## PdAgN2 (space group P63/mmc)
r²SCAN results
ΔE_f: 1.00 eV atom⁻¹

## K2HOCl (space group P21/m)
PBEsol results
ΔE_f: -1.62 eV atom⁻¹

## InGa4As4Sb (space group Cm)
SCAN+rVV10 results
remark: doubtful: it includes the strain energy of another functional's geometry
ΔE_f: -0.28 eV atom⁻¹

## CsRbLi₂S₂ (space group P4mm)
LDA results
ΔE_f: -1.35 eV atom⁻¹